Q: What does r²SCAN+rVV10 give for tricarbonyl(1,3-cyclohexadiene)ruthenium adsorbed on Ru(0001), with a quarter layer of O in hcp hollows (2×2) (coverage 0.99 per nm², intact)?
A: The shortest bond from adsorbate Ru to surface Ru is 2.72 Å, the shortest bond from adsorbate C to surface Ru is 2.16 Å, the shortest bond from adsorbate O to surface Ru is 2.15 Å, the largest change in C-O bond length on adsorption is 0.096 Å, the largest change in Ru-C bond length on adsorption is 0.082 Å and the largest change in C-C bond length on adsorption is -0.011 Å.